Calculated properties

HSE06 gives interstitial H in amorphous Ga-Zn oxide (Ga:Zn = 5:1) (mean over 20 sites with 2 Ga around the hydroxyl's O) (remark: a learned potential made the glass; not checked against measurements) an Em,min for one proton hop to another O, q = +1 of 0.69 eV.
harmonic transition-state theory on r²SCAN+rVV10//rev-vdW-DF2 gives the H-loss step CHNH₂* → CHNH* + H* on the ScSi(010) slab (Sc/Si-terminated, bulk cell edges c < a < b) (remark: the same calculation in rev-vdW-DF2 missed its lab check on barriers) a log10 kf(200 °C) in s⁻¹ of 6.4, a log10 kf(300 °C) in s⁻¹ of 7.7, a log10 kf(400 °C) in s⁻¹ of 8.6 and a log₁₀(k_−1/s⁻¹), reverse step, per site with θ = 1 for each reacting adsorbate, T = 300 °C of -0.9.
HSE06 ΔSCF predicts that an Al atom (bonded to 4 O at 1.74 to 1.80 Å; 2.3 Å into the amorphous Al2O3 from the interface) in a stack of a-Al₂O₃/a-In₃GaZn₂O₈ stack (remark: atoms' shifts narrowly missed their lab check; one small model of the interface; the frozen core made Al's shifts 12% off in test molecules) has an Al 2p core-electron binding energy shift (ΔCEBE), with the a-Al₂O₃ interior average set to zero of 0.02 eV.
rev-vdW-DF2//r²SCAN+rVV10 gives the reaction [S]* + HfCl4 → Cl* + [S]HfCl3* at a full inhibitor layer of benzenethiol (bound by PhSH → C6H5* + S* + ½ H2; 1.9 per nm²) on clean Ru(0001) surface (A = 1.57 nm² per cell) (remark: not checked against measurements; the separated products may be too high) a ΔEr for non-interacting reactants going to non-interacting products of 4.48 eV.